Task: estimate the r2SCAN+rVV10 result for Ac3CeCs4S8 (R-3m, #166).
Answer: CBM effective mass 1.40 m0

Task: estimate the r2SCAN+U result for Mn2SiP4O14 (C2/c, #15).
Answer: CBM effective mass 0.52 m0

Q: What does r2SCAN meta-GGA give for Au3Ag5S4 (P1, #1)?
A: The CBM effective mass is 0.38 m0.

Q: What does r2SCAN meta-GGA give for LiBePO4 (I-4)?
A: The CBM effective mass is 0.59 m0.

Q: What does HSE06 hybrid DFT give for ScU3O10 (P-1)?
A: The CBM effective mass is 20.00 m0.

Q: What does r2SCAN+rVV10 give for potassium hexachlorohafnate (K2HfCl6) (P21/c, #14)?
A: The CBM effective mass is 3.70 m0.

Task: estimate the r2SCAN+U result for CoCs3F5 (I4/mcm, #140).
Answer: CBM effective mass 14.00 m0

Q: What does r2SCAN+rVV10 give for C22H18Cl2N2Pd (P-1)?
A: The CBM effective mass is 14.00 m0.